Computed values

compound	space group	theory	remark	total magnetic moment per atom [Bohr magnetons per atom]
Ce1 In1	No. 47	DFT-r2SCAN	-	0.00
Er1 Pt1 Si1	No. 62	DFT-r2SCAN	4f moments left out	0.00
LiAlSi	F-43m	DFT-r2SCAN	-	0.00
Pt1 Sc1 Si1	No. 62	DFT-r2SCAN	-	0.00
Ge1 Nb4 Ni1	No. 124	DFT-r2SCAN	-	0.00
Te1 Zn1	No. 216	r²SCAN+rVV10	-	0.00
Tl2CdSnSe4	I-42m	r²SCAN+rVV10	-	0.00
D019 Mg3Cd	-	DFT-r2SCAN	-	0.00
Cs2 I6 Li1 Lu1	No. 225	DFT-r2SCAN	-	0.00
Ag2 Cs1 Se4 Ta1	No. 40	r²SCAN+rVV10	-	0.00
Cu1 K2 Se4 Ta1	No. 70	r²SCAN+rVV10	-	0.00
A15 Cr3Ge	-	DFT-r2SCAN	-	0.00
chalcopyrite BeSnAs2	No. 122	DFT-HSE06	-	0.00
C1 Na2 O3	No. 194	DFT-HSE06	-	0.00
In3 Pt1 Sr1	No. 107	DFT-r2SCAN	-	0.00
Pt5InSi	P4/mmm	DFT-r2SCAN	-	0.00